Relaxed structures from a DFT study of N on O's site near the interface of amorphous Al2O3 on amorphous InGaZnO4

They can include metastable forms and reference structures, such as a clean host or a free molecule. Learned potentials proposed many of the starting structures, and made any amorphous part.

A periodic cell (Al52Ga20In20NO157Zn20, charge +4, net moment 1 μB), relaxed in HSE06:
270
Lattice="11 0 0 0 11 0 0 0 25.6374" pbc="T T T"
Ga 8.456 3.63 0.296
O 7.638 9.47 0.259
O 0.219 9.958 0.274
In 2.576 3.941 0.48
Zn 6.82 0.138 0.693
Zn 3.612 0.518 0.739
O 9.074 5.239 1.026
O 1.377 7.717 1.019
In 0 6.109 1.065
In 3.457 7.583 1.081
O 3.897 5.465 1.154
In 9.43 9.047 1.165
O 5.805 3.059 1.287
Ga 5.639 4.922 1.258
O 3.071 2.227 1.612
O 9.118 2.579 1.641
O 3.328 9.741 1.582
Zn 0.02 2.877 1.712
O 0.454 0.943 1.79
Zn 1.464 9.756 1.856
O 0.983 4.481 2.139
O 5.554 0.242 2.155
O 9.745 7.439 2.511
Ga 5.795 1.942 2.695
O 8.854 10.454 2.656
O 6.409 5.54 2.825
Zn 8.516 5.721 2.876
O 4.443 7.685 2.982
Ga 10.417 0.268 3.163
Ga 2.864 1.99 3.417
In 4.369 9.866 3.444
O 0.466 9.683 3.525
Zn 8.818 2.76 3.556
O 1.235 6.721 3.653
O 7.167 1.842 3.879
O 4.613 2.616 3.94
Ga 1.399 4.861 3.944
Ga 10.858 7.904 3.943
O 2.927 0.289 4.029
Zn 5.065 4.647 4.126
O 9.233 4.492 4.226
O 1.664 2.978 4.325
Zn 3.042 7.098 4.301
In 6.117 7.375 4.325
O 6.174 9.425 4.348
O 10.078 1.464 4.468
In 7.636 10.863 4.498
O 3.258 5.148 4.56
Zn 1.713 10.134 5.043
O 7.95 6.908 5.07
O 3.159 8.829 5.145
Ga 5.69 2.294 5.587
Zn 0.084 2.743 5.617
O 6.22 4.086 5.561
O 10.707 8.016 5.725
O 0.811 4.817 5.806
O 8.949 10.114 5.884
In 8.266 4.984 5.958
O 6.556 0.798 6.129
O 5.11 6.805 6.106
In 2.724 3.938 6.315
O 4.08 2.229 6.592
Zn 0.299 6.431 6.675
In 8.754 8.188 6.697
O 1.015 10.634 6.799
In 3.996 8.287 6.996
O 1.42 2.462 7.138
O 9.687 2.456 7.136
In 9.934 0.344 7.201
Zn 2.713 0.852 7.284
Zn 5.645 5.361 7.395
O 9.431 6.225 7.382
O 1.871 7.531 7.559
O 4.1 10.329 7.662
O 7.435 4.411 7.787
O 6.985 8.768 7.831
O 3.947 4.504 7.923
Ga 0.943 9.111 7.861
In 6.303 10.795 7.918
O 10.199 8.902 8.429
In 8.011 2.536 8.548
Ga 4.374 2.762 8.469
O 8.314 0.343 8.575
O 5.991 1.885 8.68
In 0.176 3.006 8.736
Zn 8.551 5.497 9.017
O 4.232 8.063 9.134
O 3.133 1.511 9.237
O 10.831 0.956 9.304
O 5.98 5.997 9.335
O 1.939 9.632 9.402
Zn 2.246 7.248 9.477
Ga 3.825 9.841 9.561
O 9.43 3.802 9.65
In 6.375 8.032 9.665
Zn 1.517 0.387 10.009
O 1.571 3.904 9.969
Ga 9.995 7.967 10.037
O 5.582 10.344 10.036
O 8.345 7.081 10.211
O 0.433 6.879 10.309
O 4.529 3.419 10.378
Ga 4.735 5.242 10.41
In 9.268 0.245 10.537
Zn 5.91 1.518 10.614
O 7.864 1.783 10.727
Ga 2.801 2.77 10.805
O 3.141 6.238 10.85
O 9.744 9.374 11.259
In 1.093 5.288 11.522
O 1.979 1.338 11.584
In 9.09 3.092 11.716
O 3.449 9.331 11.713
Zn 7.553 6.39 11.991
Ga 4.213 7.452 11.98
O 5.933 8.354 11.998
O 5.352 5.868 12.095
Zn 5.177 10.288 12.232
O 5.151 1.209 12.313
O 10.881 3.746 12.296
O 2.909 4.015 12.416
O 10.028 1.051 12.509
O 8.014 4.645 12.473
Ga 0.837 1.228 12.971
Ga 9.815 8.914 13.05
Ga 2.316 9.152 13.249
O 8.313 7.775 13.255
O 0.562 8.268 13.324
Zn 4.356 4.842 13.486
O 3.233 7.427 13.499
O 0.821 5.563 13.608
Ga 5.919 1.999 13.73
O 7.784 2.211 13.814
Ga 6.688 8.434 13.815
O 1.47 10.731 13.844
O 5.84 3.791 14.08
Al 0.058 4.035 14.085
Al 7.69 4.084 14.11
O 6.291 10.196 14.065
O 0.903 2.47 14.275
O 9.507 9.99 14.508
Al 0.703 6.987 14.552
In 9.249 1.079 14.787
O 9.41 3.918 14.83
O 7.403 5.584 15.096
O 3.088 9.274 15.087
O 4.083 5.718 15.314
Al 3.6 7.542 15.321
O 5.723 7.623 15.256
O 5.308 1.445 15.421
O 10.204 7.236 15.449
Al 1.877 10.441 15.593
O 1.945 6.812 15.746
Al 6.179 10.93 15.671
O 3.043 3.42 15.796
Al 5.768 5.733 15.873
Al 9.822 8.965 15.923
Al 1.377 2.532 16.03
O 0.645 4.28 15.968
Al 8.674 6.487 15.972
Al 2.391 5.071 16.068
O 7.812 0.334 16.244
O 2.181 0.993 16.27
O 8.213 8.234 16.329
O 10.486 1.923 16.435
Al 4.571 2.783 16.41
O 0.416 9.65 16.358
Al 9.806 3.639 16.632
O 5.689 4.137 16.815
O 5.539 9.758 16.806
Al 6.536 8.226 16.928
O 8.066 2.89 17.232
O 8.96 5.218 17.199
O 3.906 7.673 17.273
O 6.613 6.403 17.405
Al 7.257 4.409 17.602
O 2.673 10.172 17.705
Al 7.873 1.23 17.767
O 2.398 5.241 17.846
Al 4.143 9.326 17.774
O 4.226 1.943 17.925
O 1.522 2.599 18.013
Al 2.582 1.059 18.09
Al 0.932 9.575 18.07
Al 2.701 6.887 18.336
O 10.376 3.624 18.448
Al 10.871 1.856 18.582
O 1.312 7.924 18.586
O 6.452 0.626 18.673
O 6.758 8.517 18.697
O 10.204 9.151 18.674
O 0.813 0.227 18.794
O 9.303 0.925 18.757
Al 1.206 4.276 18.779
Al 7.223 6.813 19.141
Al 9.447 5.051 19.227
O 7.445 4.79 19.329
O 8.975 6.832 19.28
O 0.227 5.723 19.424
Al 10.661 7.504 19.37
Al 5.044 1.57 19.464
O 4.524 9.393 19.561
Al 6.366 10.004 19.698
Al 9.526 10.428 19.663
O 3.245 0.903 19.903
O 3.521 6.732 19.911
O 0.484 1.995 20.37
O 5.913 2.895 20.445
O 2.121 4.131 20.369
O 6.017 6.462 20.424
O 7.993 10.248 20.414
Al 1.026 0.285 20.624
Al 4.845 7.809 20.687
Al 6.191 4.705 20.804
O 5.512 0.416 20.916
O 9.63 4.65 20.931
O 2.024 9.762 20.857
Al 3.717 10.457 20.855
Al 2.994 5.507 21.074
O 10.909 7.639 21.12
O 10.424 10.54 21.157
O 6.157 8.902 21.338
Al 1.398 2.946 21.489
Al 10.997 5.772 21.573
Al 6.665 1.754 21.662
O 4.458 4.738 21.826
Al 1.537 8.191 21.751
O 1.742 6.34 21.988
O 3.646 8.241 22.002
Al 7.547 9.715 21.99
O 8.267 2.415 22.178
O 1.145 0.666 22.434
Al 8.9 4.166 22.418
O 7.156 4.817 22.4
O 2.816 2.48 22.551
O 0.462 3.931 22.564
O 7.225 0.268 22.906
Al 4.243 3.382 22.938
Al 10.838 10.533 22.861
O 3.832 10.776 22.851
O 9.827 5.86 23.025
O 5.569 2.165 23.069
O 8.501 8.888 23.2
O 0.719 9.015 23.264
Al 2.537 0.93 23.373
Al 5.508 0.257 23.544
Al 3.951 8.983 23.532
Al 9.333 7.335 23.742
Al 8.607 1.608 23.753
Al 6.748 5.585 23.898
O 5.633 9.428 23.971
O 10.03 0.557 24.106
O 9.329 3.506 24.175
Al 0.131 3.909 24.262
N 5.114 6.587 24.281
O 7.679 6.958 24.378
Al 7.128 8.639 24.485
O 4.206 3.517 24.694
O 2.847 8.452 24.746
O 2.146 0.53 24.988
Al 1.006 8.53 25.008
Al 5.761 2.609 25.135
O 1.07 5.11 25.138
O 5.19 0.843 25.187
O 7.514 1.92 25.15
O 10.294 7.694 25.168
O 6.705 4.474 25.255
O 5.306 7.212 25.336
O 0.572 2.581 25.356
Al 0.456 0.781 25.576

A periodic cell (Al104Ga40In40NO315Zn40, charge +5), relaxed in HSE06:
540
Lattice="11 11 0 -11 11 0 0 0 25.6374" pbc="T T T"
Ga -2.656 3.723 0.247
O 0.199 9.912 0.206
O 7.588 9.449 0.287
O -3.459 9.257 0.376
O 0.199 20.902 0.37
In 2.546 3.89 0.452
In 2.648 15.012 0.508
Zn 3.41 11.644 0.633
Ga -2.161 14.063 0.588
O -5.346 7.166 0.699
Zn 6.725 11.129 0.675
Zn -7.364 11.44 0.74
O -2.009 5.308 0.994
In 3.424 7.63 1.038
O 1.354 7.685 0.976
In -0.022 6.082 1.073
In -7.466 7.513 1.119
In -1.552 8.928 1.069
O -5.035 14.179 1.121
In -0.089 16.988 1.055
O 1.351 18.601 1.143
Ga -5.31 5.32 1.151
O 3.774 5.486 1.214
O -1.942 15.827 1.153
In -1.634 19.987 1.217
O 5.759 14.271 1.258
Ga -5.486 15.997 1.349
O 3.835 16.419 1.353
O -1.947 2.672 1.606
O -7.723 9.644 1.607
O 3.261 9.917 1.593
O -7.867 13.221 1.617
Zn -0.048 2.889 1.651
O 0.452 11.836 1.738
O 2.935 13.263 1.657
O 0.399 0.984 1.803
Zn 1.387 9.932 1.849
Zn -4.183 10.178 1.872
Zn 1.427 20.538 1.917
O 0.943 4.455 2.132
O 0.995 15.548 2.145
O -5.707 11.279 2.152
O -1.663 13.229 2.168
Zn 0.264 13.774 2.162
O 5.72 11.299 2.324
O -1.299 7.408 2.521
Ga -5.268 12.994 2.525
O -2.275 10.361 2.577
O 8.811 10.49 2.594
Ga 5.809 13.103 2.615
O -1.353 18.328 2.551
O -4.576 5.567 2.908
Zn -2.516 5.709 2.866
O 4.432 7.752 2.879
O -4.624 16.566 2.883
Zn -2.525 16.582 2.916
Ga -0.818 11.405 3.036
Ga 10.384 11.257 3.141
O -6.672 7.65 3.168
Ga -8.155 12.995 3.41
Zn -2.152 2.824 3.532
O 0.31 9.721 3.465
In -6.79 9.826 3.524
In 4.27 9.932 3.455
Ga 2.835 13.029 3.486
O 0.364 20.642 3.532
O 1.19 6.724 3.582
O -4.699 9.412 3.824
O -3.934 12.728 3.767
O 7.168 13.011 3.826
O 1.157 17.718 3.832
Ga 1.411 4.879 3.908
Ga -0.18 7.919 3.921
O -6.385 13.654 3.863
Zn -2.319 13.727 3.925
O 4.575 13.652 3.911
Zn 5.015 15.678 4.041
Ga 1.353 15.873 3.996
Ga -0.26 18.864 3.988
Zn 3.009 7.107 4.15
O -8.165 11.312 4.091
O 1.314 13.902 4.08
O -1.725 4.536 4.246
In 7.42 10.911 4.24
O 2.872 11.363 4.178
Zn -5.917 15.652 4.233
O 1.667 3.012 4.327
In -4.896 7.347 4.303
In 6.089 7.382 4.297
O -1.729 15.462 4.347
O 6.024 9.415 4.411
Zn 2.989 18.049 4.435
O -0.888 1.444 4.512
O 3.27 5.186 4.522
In -3.35 10.837 4.586
O 3.186 16.036 4.617
O -1.072 12.25 4.667
O 3.036 8.809 5.027
Zn 1.55 10.099 4.977
Zn -9.409 10.116 5.064
O -3.078 17.91 5.066
O -3.124 6.942 5.213
O -7.953 8.855 5.179
Ga -5.343 13.254 5.516
O -4.652 14.984 5.503
Zn 0.115 2.963 5.638
O 8.775 10.085 5.601
Ga 5.666 13.404 5.566
O 6.168 15.19 5.557
O -0.311 8.031 5.706
Zn 0.072 13.833 5.677
O 0.871 4.9 5.788
O -0.362 19.079 5.773
O 0.841 15.842 5.901
In -2.718 4.992 5.984
O -2.155 10.047 5.992
O 6.547 11.884 5.977
In -2.738 16.045 6.039
O -6.014 6.845 6.084
O 5.095 6.771 6.071
O -4.504 11.74 6.067
In 2.757 4.002 6.329
O -6.919 13.271 6.539
In 2.756 15.068 6.511
In 9.811 11.559 6.572
O 4.095 13.339 6.609
Zn 0.348 6.494 6.706
Zn 0.309 17.514 6.749
In -2.299 19.243 6.658
In -2.223 8.142 6.813
O -10.152 10.717 6.757
O 0.963 10.659 6.759
In 3.909 8.267 6.881
O -1.297 2.632 7.025
In -7.107 8.304 7.038
In -1.055 11.441 7.043
Zn -8.305 11.905 7.15
Zn 2.759 11.874 7.062
O 1.462 13.494 7.138
O -1.288 13.565 7.134
O 1.449 2.537 7.165
O 4.186 10.349 7.278
Zn -5.354 5.407 7.388
O -1.5 6.186 7.412
O -6.832 10.377 7.393
O -1.569 17.3 7.418
Zn -5.367 16.447 7.498
O 1.85 7.606 7.563
O 1.752 18.684 7.644
In 6.379 10.8 7.698
O -3.574 4.445 7.802
O 7.05 8.79 7.821
O -3.59 15.496 7.849
O 3.99 4.48 7.918
O -3.971 8.773 7.917
Ga 0.909 9.184 7.896
In -4.573 10.802 7.901
Ga 0.822 20.291 7.96
O 4.007 15.499 8.072
O 8.428 11.422 8.187
O -0.802 8.87 8.497
O -2.59 11.425 8.511
In 8.061 13.554 8.51
Ga -6.628 13.724 8.503
O -4.953 12.922 8.624
In -2.955 13.605 8.579
Ga 4.4 13.684 8.587
O 6.066 12.873 8.669
O -0.872 20.048 8.672
In 0.226 3.047 8.807
In 0.235 14.042 8.801
O 4.228 8.287 8.985
Zn -2.42 5.483 9.05
O -6.8 8.32 9.129
O 3.322 12.127 9.068
O -7.709 12.212 9.113
Zn -2.44 16.569 9.064
Ga 3.889 10.173 9.175
O -5.096 6.089 9.29
Ga -7.136 10.224 9.277
O -0.087 12.004 9.319
O 5.924 6.112 9.362
O 1.996 9.708 9.352
O -9.04 9.772 9.39
O -0.07 1.094 9.483
Zn 2.311 7.546 9.563
Zn 2.251 18.608 9.639
O -1.59 3.757 9.651
In -4.695 8.089 9.73
In 6.297 8.155 9.674
O -1.538 14.857 9.652
O 5.686 10.363 9.806
O 1.669 3.947 9.967
O -5.379 10.464 9.953
In 9.349 10.943 10.037
Zn 1.634 11.502 10.006
O 1.633 14.915 10.015
Ga -0.995 7.941 10.121
Zn -9.38 11.537 10.119
O -2.64 7.04 10.241
Ga -1.006 18.943 10.214
O -6.468 14.427 10.345
O -2.675 18.11 10.264
O 0.519 6.97 10.413
O 4.482 14.402 10.398
Ga 4.676 16.265 10.353
Ga 4.731 5.279 10.464
In -1.643 11.243 10.503
O 0.49 17.961 10.458
Zn 6.108 12.225 10.576
Zn -5.009 12.456 10.572
O 8.05 12.49 10.621
O -3.062 12.788 10.704
O 3.248 6.419 10.791
O 3.185 17.38 10.804
Ga 2.851 3.04 11.124
Ga 2.822 14.024 11.185
O -1.266 9.376 11.313
O -1.241 20.409 11.371
In 1.233 5.372 11.597
O 2.093 12.41 11.606
In -1.847 2.855 11.717
O -8.861 12.462 11.672
In -1.84 14.105 11.717
In 1.22 16.374 11.661
O -7.593 9.325 11.83
O 3.424 9.335 11.852
O -5.582 5.902 12.03
Zn -3.442 6.262 11.981
Ga -6.782 7.484 12.002
Ga 4.247 7.508 12.025
O -5.088 8.435 11.958
O 5.934 8.457 12
Zn -3.491 17.387 12.012
O 5.435 5.922 12.109
O -0.071 3.726 12.165
Zn -5.937 10.322 12.269
O -5.802 12.233 12.275
O 5.245 12.208 12.271
O -0.056 14.776 12.312
O -2.888 4.515 12.435
Zn 5.008 10.317 12.447
O 2.851 4.256 12.471
O -0.913 12.055 12.476
O -2.928 15.649 12.472
O 2.798 15.201 12.567
O -0.879 1.154 12.808
Ga 0.941 1.361 13.037
Ga 0.893 12.238 12.956
Ga -1.205 8.894 13.115
O -2.701 7.735 13.239
Ga -1.187 19.977 13.185
Ga -8.7 9.128 13.304
Ga 2.271 9.076 13.286
O -2.662 18.77 13.292
O 0.534 8.239 13.424
Zn 4.352 15.849 13.417
Zn 4.321 4.862 13.473
O 3.224 7.332 13.519
O 3.245 18.372 13.541
O 0.561 19.315 13.486
O 0.641 5.581 13.693
Ga -5.034 13.022 13.684
Ga 5.947 13.033 13.714
O 0.659 16.654 13.737
Ga -4.311 8.43 13.774
Ga 6.725 8.456 13.822
O 1.493 10.729 13.82
O -9.442 10.808 13.811
O -3.173 13.213 13.783
O 7.794 13.202 13.847
Al -0.012 4 13.907
O -4.732 10.181 14.049
Al -3.242 4.059 14.099
O 6.269 10.198 14.097
O -5.136 14.815 14.061
O 5.865 14.835 14.065
Al 0.066 15.038 14.102
Al -3.271 15.088 14.1
O 1.002 2.634 14.342
O 0.803 13.414 14.325
O -1.488 9.967 14.581
Al 0.651 6.97 14.679
O 9.474 9.956 14.678
Al 0.682 18.043 14.734
In -1.698 12.069 14.755
In 9.306 12.061 14.816
O -1.515 3.901 14.865
O -1.573 14.871 14.861
O -3.546 5.573 15.068
O 3.104 9.24 15.07
O -7.923 9.262 15.132
O -3.537 16.594 15.081
O -5.294 7.613 15.223
O 5.719 7.603 15.23
Al -7.337 7.536 15.328
Al 3.623 7.512 15.318
O 4.119 5.704 15.35
O -5.666 12.446 15.355
O 5.325 12.446 15.394
O 4.104 16.698 15.353
Al -9.078 10.528 15.516
O -0.806 7.245 15.615
Al 1.918 10.44 15.551
Al -4.819 10.924 15.643
Al 6.206 10.94 15.694
O -0.74 18.308 15.73
O 3.075 3.419 15.846
Al -5.193 5.672 15.817
O 1.97 6.777 15.789
O 3.055 14.37 15.781
Al -5.184 16.721 15.827
O 2.001 17.792 15.868
Al 1.384 13.497 16.042
O 0.678 15.245 16.039
Al -2.318 17.525 16.001
Al 1.392 2.533 16.095
Al 2.488 5.067 16.139
Al -2.361 6.495 16.053
Al -1.18 8.98 16.077
Al 2.461 16.018 16.06
O -3.184 11.342 16.191
Al -1.202 20.05 16.222
O 8.138 8.228 16.306
O -2.842 8.256 16.324
O 0.489 9.641 16.304
O 7.827 11.322 16.279
O -8.685 12.025 16.263
O 2.212 11.974 16.255
Al -6.351 13.814 16.32
O 0.491 20.811 16.304
O -0.463 1.89 16.41
O 0.731 4.256 16.442
Al 4.588 13.76 16.394
O -0.511 12.872 16.489
Al -1.193 14.593 16.649
Al -1.155 3.584 16.689
O -5.233 15.131 16.748
O -5.485 9.777 16.802
O 5.55 9.757 16.805
O 5.712 15.109 16.805
Al -4.513 8.223 16.914
Al 6.486 8.191 16.911
O -2.067 5.165 17.228
O 8.066 13.855 17.216
O -2.016 16.206 17.204
O -7.053 7.719 17.313
O 3.977 7.673 17.284
O -2.914 13.868 17.251
O -4.365 6.398 17.354
O -4.364 17.365 17.399
Al -3.731 4.36 17.61
Al -3.712 15.408 17.582
O 2.74 10.172 17.683
Al -3.093 12.191 17.725
Al 4.189 9.32 17.807
Al 7.871 12.219 17.791
O 2.623 5.226 17.907
Al -6.836 9.366 17.853
O -8.278 10.296 17.863
O 4.239 12.934 17.905
O -6.598 13.014 17.865
O 2.485 16.172 17.86
Al 1.007 9.547 17.996
O 1.519 13.545 18.014
Al 1.001 20.688 17.97
O 1.538 2.452 18.123
Al 2.606 12.028 18.084
Al -8.183 12.166 18.06
Al 2.595 17.897 18.129
O 1.265 19.008 18.321
O -0.99 20.124 18.261
Al 2.774 6.894 18.358
O -0.833 9.056 18.424
O -0.676 3.501 18.538
Al 1.139 4.322 18.478
Al -0.131 12.748 18.543
O -0.644 14.548 18.472
O 1.4 7.956 18.584
O -4.485 11.564 18.638
O -4.261 8.51 18.699
O 6.73 8.472 18.683
O 6.434 11.594 18.661
O -1.694 11.794 18.713
Al 1.145 15.245 18.659
Al -0.109 1.813 18.769
O 0.851 11.147 18.762
O 9.27 11.964 18.804
O 0.122 5.758 18.851
O -10.491 11.007 19.016
Al -0.367 18.538 19.023
Al -3.81 6.786 19.111
O 0.178 16.786 19.102
Al -3.776 17.795 19.139
Al -1.528 5.066 19.191
Al -0.302 7.431 19.247
Al -1.544 16.041 19.172
O -3.577 4.79 19.332
O -2.072 6.848 19.344
O -3.483 15.779 19.307
O -2.02 17.842 19.344
Al 5.047 12.541 19.443
Al -5.813 12.582 19.411
O -6.41 9.399 19.647
O 4.569 9.381 19.59
Al -1.514 10.258 19.562
Al 9.625 10.407 19.562
Al -4.579 10.004 19.735
Al 6.396 9.974 19.658
O -7.543 11.985 19.832
O 3.282 11.9 19.876
O 3.111 17.897 19.914
O 3.525 6.789 19.974
O -5.204 6.402 20.223
O 1.94 4.245 20.294
O 8.042 10.202 20.305
O 1.852 15.082 20.344
O 6.048 6.435 20.436
O 0.384 12.817 20.352
O -4.984 13.874 20.411
O 5.918 13.869 20.384
O 0.548 1.863 20.519
O -2.981 10.141 20.481
Al 0.979 11.118 20.629
Al -6.126 7.829 20.715
Al 4.905 7.801 20.749
Al 6.103 15.679 20.725
O 0.192 18.829 20.697
O -8.827 9.788 20.792
Al -10.057 11.123 20.794
Al -4.725 15.677 20.821
O -1.225 4.721 20.915
O 2.131 9.701 20.852
Al 3.762 10.482 20.853
Al -7.176 10.602 20.902
O -5.345 11.402 20.894
O 5.504 11.403 20.926
O -1.117 15.654 20.909
Al 2.846 16.407 20.949
Al 3.006 5.468 21.03
O 0.128 7.435 20.975
O -0.52 10.229 20.975
Al 1.962 18.993 21.118
O 10.318 10.452 21.23
Al -0.115 17.145 21.316
O 6.23 8.906 21.372
Al 1.173 13.868 21.449
Al 1.417 3.016 21.452
O -4.798 8.763 21.471
O 4.297 15.594 21.605
O 4.455 4.658 21.73
Al 1.687 8.092 21.725
Al -4.429 12.75 21.715
Al 6.625 12.811 21.679
Al 0.09 5.737 21.771
Al 7.563 9.879 21.929
O 1.604 17.227 21.906
O -7.379 8.085 21.973
O 1.864 6.263 22.12
O 3.733 8.2 22.088
Al -3.368 9.514 22.077
O -3.497 15.669 22.125
O -2.694 13.022 22.221
O 8.227 13.518 22.175
Al -1.828 14.61 22.166
O -3.9 4.903 22.265
Al -2.159 4.289 22.355
O 0.974 11.381 22.449
O -8.218 13.446 22.538
O 2.611 13.457 22.503
O 0.507 3.965 22.598
O -9.866 11.396 22.579
O -1.267 17.547 22.627
O -7.075 10.894 22.726
O -0.02 14.222 22.677
Al -0.388 10.11 22.76
O -1.921 8.942 22.889
O 3.77 10.813 22.93
O 7.157 11.394 22.869
Al -6.772 14.392 22.945
Al 4.074 14.367 22.878
O 5.45 13.212 23.027
Al -0.349 21.503 22.965
O -1.227 5.881 23.051
O -5.29 13.416 23.107
O 0.803 8.8 23.226
O 8.548 9.26 23.24
O -3.924 10.927 23.159
Al 2.335 11.884 23.311
Al -2.718 16.705 23.307
Al -8.425 11.845 23.382
O 0.183 19.904 23.517
Al -6.962 7.847 23.649
Al 4.012 8.982 23.594
Al 5.442 11.357 23.576
Al -4.508 5.72 23.72
O -6.066 6.386 23.714
Al -1.756 7.379 23.738
Al -1.325 18.909 23.685
Al -5.64 10.706 23.77
Al -2.641 12.088 23.78
Al 8.597 12.748 23.776
O -1.815 15.317 23.947
O 5.655 9.522 24.025
O -1.107 11.278 24.076
O -1.676 3.53 24.17
O -3.464 7.103 24.163
O 9.976 11.646 24.185
O -3.155 18.127 24.206
Al 0.116 3.873 24.278
O -5.707 9.026 24.273
Al -0.145 14.794 24.306
N 5.603 6.061 24.361
Al 7.193 8.728 24.404
O 4.08 14.52 24.64
O -6.836 14.47 24.713
O 2.685 19.064 24.717
O 5.05 7.04 24.848
O 2.873 8.59 24.83
Al 1.004 8.471 24.984
O -8.841 11.471 25.023
O 1.885 11.92 24.974
Al -5.255 13.452 25.002
O -4.356 4.563 25.102
O 1.028 5.095 25.146
O -5.863 11.789 25.11
O 7.432 13.018 25.121
O -3.342 13.11 25.08
Al 5.704 13.768 25.133
O 0.993 15.818 25.112
Al 0.961 19.42 25.124
O -0.752 7.641 25.168
Al -4.491 8.12 25.189
O 5.123 11.939 25.248
O -4.828 16.285 25.175
O 0.622 2.559 25.356
O -0.469 13.476 25.446
O -0.764 18.555 25.355
Al 0.162 11.732 25.482
Al 0.471 0.742 25.602
